Calculated properties

At the r2SCAN level, Ca1 F6 Pa1 (No. 225) shows a Bader partial charge averaged over Ca sites of 1.72 e, a Bader partial charge averaged over Pa sites of 2.93 e and a Bader partial charge averaged over F sites of -0.77 e. According to r2SCAN, RbNaPtP2 (Cmcm) has a Vzz(Rb) of -3.11 ×10²¹ V/m², a rubidium electric field gradient (EFG) asymmetry parameter of 0.58, a magnitude of the Rb quadrupole coupling constant of 10.0 MHz, a highest nuclear quadrupole resonance frequency of rubidium of 5.29 MHz, a Vzz(Na) of -0.97 ×10²¹ V/m² and a sodium electric field gradient (EFG) asymmetry parameter of 0.32. At the r2SCAN level, P3 S2 Sc6 Se1 (No. 12) shows a shear elastic modulus of 68.7 GPa, an elastic modulus of 167 GPa, a Poisson coefficient of 0.22, a calculated density of 3.73 g/cm^3, a bulk modulus −V(∂P/∂V) of 98.7 GPa and a universal anisotropy index (5G_V/GR + KV/KR − 6) of 0.35. According to r2SCAN, Al1 Ca2 Mg5 Zn2 (No. 127) has a Vzz(Ca) of 1.24 ×10²¹ V/m², a calcium electric field gradient (EFG) asymmetry parameter of 0.81, a magnitude of the Ca quadrupole coupling constant of 1.22 MHz, a highest nuclear quadrupole resonance frequency of calcium of 0.243 MHz, a Vzz(Zn) of -3.42 ×10²¹ V/m² and a zinc electric field gradient (EFG) asymmetry parameter of 0.59.